Ca4Ir in Pm-3m, substitutional Fe impurity at the Ir site, 1/8 substitution by r2SCAN+rVV10 (remark: doubtful) => total spin moment m_s of the cell 4.391 Bohr magnetons
Na2SrO2 in P-3m1, neutral Sr vacancy, 45-atom supercell by r2SCAN => total spin moment m_s of the cell 2 Bohr magnetons, maximum local spin moment 0.265 Bohr magnetons
LiTl2GaF6 in P-3m1, neutral Tl vacancy, 30-atom supercell by LDA => total spin moment m_s of the cell 0.999 Bohr magnetons, maximum local spin moment 0.312 Bohr magnetons
Na2CoSnO4 in P2/m, Cl substituting for O (3-fold site), 1 in 16 by SCAN+rVV10 => total spin moment m_s of the cell 11.06 Bohr magnetons, maximum local spin moment 2.630 Bohr magnetons
Sr2FeO3F in I4mm, neutral Sr vacancy (next to 4 F and 5 O), 28-atom supercell by vdW-DF2 => total spin moment m_s of the cell 1.999 Bohr magnetons, maximum local spin moment 3.593 Bohr magnetons
Fe3Co2Pt3Ni4 in Pm, neutral Pt vacancy (next to 3 Co, 4 Fe, 1 Ni and 4 Pt), 24-atom cell by HSE06 (remark: doubtful: the cells may be in different spin or electronic states, so their differences needn't come from the stated change) => total spin moment m_s of the cell 36.95 Bohr magnetons
CeAgCd2 in Fm-3m, neutral Ce vacancy, 32-atom cell by PBEsol+SOC => total spin moment m_s of the cell 4.039 Bohr magnetons, maximum local spin moment 0.637 Bohr magnetons, maximum on-site orbital magnetic moment (absolute value) 0.754 Bohr magnetons
SrPtO3 in Cmcm, neutral interstitial H atom, 30-atom supercell by LDA (remark: doubtful: the moment doesn't fit the electron count, so bands are partly filled on this k-mesh) => total spin moment m_s of the cell 0.755 Bohr magnetons, maximum local spin moment 0.191 Bohr magnetons